Computed values

amorphous-phase InGaZnO4, 14 O atoms (those within 4 Å of the defect) at an O vacancy holding one H (charge -1; as H on metal; the missing O was bonded to 1 In, 1 Ga and 1 Zn; nearest metals In at 1.9 Å, Ga at 2.1 Å, Zn at 2.1 Å, Ga at 2.8 Å and Ga at 3.2 Å)
functional: r²SCAN
remark: not checked against measurements; a learned potential made the glass; it may ionize in a larger cell; metals trap two of the electrons, and in HSE06 such forms are almost never as stable as charge +1; without the cell's charged background, about 0.2 eV higher per unit of positive charge
mean initial-state chemical shift in O 1s binding energy with respect to the same sites in the defect-free host: -0.04 eV